DFT results

PBEsol+D3(BJ) predicts that a sheet of Sb4S2SeTe3 in Cm (2 layers) has a calculated smallest direct gap of 0.252 eV.

r²SCAN gives cobalt replacing nickel (site 5 of 5) in PtNi12Sb3 in P4/mmm (doped with 4.17% cobalt) (remark: doubtful: the cells may be in different spin or electronic states, so their differences needn't come from the stated change) a density of states within about 0.4 eV of the Fermi level of 0.893 states/eV per atom.

r²SCAN predicts that La4Te2SeS in P2/m has a lattice constant a of 7.609 Å, a lattice constant b of 4.381 Å and a lattice constant c of 7.751 Å.

HSE03 gives germanium replacing gallium (site 3 of 4) in Ga4AlN2P3 in R3m (1 in every 12 substituted) a density of states within about 0.4 eV of the Fermi level of 0.072 states/eV per atom.

HLE16 gives Fe2Ge8As3P5 in P1 (remark: doubtful) an extinction coefficient at 589 nm of 1.670.

GGA-PBEsol gives KRbCd2Ir2Cl12 in C2 an energy of formation of -1.08 eV/atom.

HISS gives V8Au(100) surface in I4/mmm (thickness t = 13.3 Å) (remark: doubtful: a missing or small moment may come from starting with too little spin, or none) a work function of 3.50 eV.

GGA-PBEsol gives oxygen replacing nitrogen (next to 1 Hf, 3 Nb and 2 Zr) in HfZrNb2N4 in P-1 (1 in every 16 substituted) a density of states within about 0.4 eV of the Fermi level of 0.297 states/eV per atom.

r²SCAN predicts that Mg4ZnHg3F8 in R-3m (remark: doubtful: the cell and its end members may not have kept one structure) has an energy of mixing from MgHgF2 and MgZnF2 in the R-3m structure of 1.671 meV/atom.

HSE12s gives manganese replacing iridium (next to 6 Gd and 3 In) in GdIrIn in P31m (1 in every 9 substituted) a density of states within about 0.4 eV of the Fermi level of 0.546 states/eV per atom, a spin polarisation near the Fermi level of 7.03 %, a net spin moment of the cell of 70.72 μB and a largest spin moment on one atom of 7.181 μB.

HSEsol predicts that a (101) film of LaOBr (about 14 Å thick) has a calculated band gap of 4.13 eV.

r2SCAN+D3(BJ) predicts that neutral interstitial phosphorus in SbP in P-1 (calculated in a cell of 36 atoms) has a density of states within about 0.4 eV of the Fermi level of 0.182 states/eV per atom.

r2SCAN+SOC gives Ba4Mg3Zn in P4/mmm a density of states within about 0.4 eV of the Fermi level of 0.897 states/eV per atom.

WC gives AgCuAl(010) surface in P21/m (thickness t = 11.0 Å) a density of states within about 0.2 eV of the Fermi level of 0.259 states/eV per atom.

HSE predicts that a substitutional nickel impurity (site 1 of 2) in Mn in P63/mmc (doped with 4.17% nickel) (remark: doubtful: the average over energy may be far from the value at the Fermi level itself, and can even change the other way) has a density of states within about 0.4 eV of the Fermi level of 0.720 states/eV per atom.

GGA-PBEsol predicts that lead replacing tin in BaAu2SnS4 in C2221 (1 in every 4 substituted) (remark: doubtful) has a calculated widest gap near the Fermi level of 0.441 eV.